First-principles data

ordered SnS₁.₅Se₀.₅ (Imm2)
functional: PBEsol
heat of formation: -0.42 eV/atom

CsInI₂ (P-3m1), (10-10) facet, film 13.4 angstroms in thickness
functional: PBE
E_vac − E_CBM: 2.65 eV

In2TeSe (Cm), sheet, 1 layer
functional: PBEsol+D3
remark: doubtful
E_vac − E_CBM: 4.11 eV

Ga2Al3P2As3 (Cm), (010) surface, 4.0 Å film
functional: SCAN
E_vac − E_VBM: 5.86 eV

ordered Sn₀.₅Si₀.₅O₂ (P2₁2₁2), (010) facet, film 9.8 angstroms in thickness
functional: LDA
calculated Eg: 1.87 eV

Ni₂CuAl (Pmm2)
functional: PBEsol
lowest optical phonon frequency at Γ (imaginary shown as negative): 140.4 cm^-1

cubic Heusler Mn3Ge (Fm-3m)
functional: PBEsol
remark: doubtful
cell volume per atom: 11.4 Å3/atom

rock salt zirconium(III) nitride, (110) facet, film 8.1 angstroms in thickness
functional: PBEsol
remark: doubtful: it includes the strain energy of another functional's geometry
surface energy per unit area: 2.90 J/m^2

Mg4Zn3O7 (C2/m)
functional: MACE-MPA-0 (machine-learned potential)
remark: without LO-TO splitting
highest phonon wavenumber at q = 0 (without LO–TO splitting): 537 cm^-1

rock salt indium mononitride (Fm-3m), (001) facet, film 13.9 angstroms in thickness
functional: PW91
remark: doubtful: it includes the strain energy of another functional's geometry
surface energy per unit area: 0.69 J/m^2

ordered GaSb₀.₇₅As₀.₂₅ (P-43m)
functional: PBEsol
remark: doubtful
average DOS within approximately ±0.4 eV of the Fermi level: 0.037 states/eV per atom

Y₂VPO₈ (I-4m2)
functional: SevenNet-l3i5 (machine-learned potential)
modulus of rigidity (Hill average): 48.48 GPa
Young's modulus (Voigt–Reuss–Hill average): 129.1 GPa
highest zone-center phonon frequency of the computed cell: 986.1 cm^-1
Poisson's ratio (Hill): 0.332
longitudinal sound velocity vl (polycrystalline): 6.864 km/s
polycrystalline transverse sound velocity: 3.446 km/s

Mn3Ir (P63/mmc), (0001) surface, 4.0 Å film
functional: WC
remark: doubtful: it includes the strain energy of another functional's geometry
surface energy per unit area: 2.88 J/m^2

diiridium phosphide (Fm-3m), substitutional tellurium on the phosphorus site, substitution level 1/8
functional: PBE
energy of substitution: 2.92 eV

Y₃Ru (Pnma), (010) facet, film 4.5 angstroms in thickness
functional: PBEsol
work function Φ: 2.81 eV

GaAlN2 (P1), As substituting for N (site 3 of 6), 1 in 12
functional: PET-OMat-S (machine-learned potential)
energy of substitution: 4.52 eV

ferrite (elemental iron), (110) facet, film 12.0 angstroms in thickness
functional: EAM (force field)
surface energy per unit area: 1.65 J/m^2
measured: Fe (Im-3m): mean surface energy = 2 J/m²

Al₂PbGeI₂ (P3m1), two-dimensional (2D) nanosheet, 2L
functional: LDA (VWN)
average DOS within approximately ±0.2 eV of the Fermi level: 0.345 states/eV per atom

CuAl₄ (Immm), (001) facet, film 7.0 angstroms in thickness
functional: PBEsol
work function Φ: 4.09 eV

r-boron nitride, two-dimensional (2D) nanosheet, 3L
functional: rev-vdW-DF2
remark: doubtful
E_vac − E_VBM: 6.04 eV

magnesium metagermanate (C2/m), (001) facet, film 6.2 angstroms in thickness
functional: PBEsol
E_vac − E_CBM: 4.05 eV

Ga₂AlP₃ (Cm), substitutional tellurium on the phosphorus site (next to 1 Al and 3 Ga), substitution level 1/15
functional: PBE
remark: doubtful
energy of substitution: 1.52 eV

Zn₃S₂Se (Imm2), (010) facet, film 11.6 angstroms in thickness
functional: PBEsol
E_vac − E_CBM: 3.80 eV

Rb₂Cs₂Se₃S₃ (Cm), (010) facet, film 11.9 angstroms in thickness
functional: PET-MAD-S 1.6 (machine-learned potential)
surface energy per unit area: 0.24 J/m^2